Calculations on a freestanding sheet of SnZrSSe3 (uniaxial ε = +1.2% along the shortest lattice translation) with PBE yield a unit-cell parameter a of 3.803 angstrom, a b lattice parameter of 6.674 angstrom, a mean distance to the closest neighbouring atom of 2.631 angstrom, a distance between the outermost atomic planes of 3.263 angstrom, a minimum first-shell coordination distance d_min of Zr of 2.512 angstrom and a first-shell Zr bond distance (max.) of 2.806 angstrom. Calculations on Ni2GeSi (space group Pmc21, No. 26) with LDA (VWN) yield a density of states within about 0.2 eV of the Fermi energy of 0.279 states/eV per atom.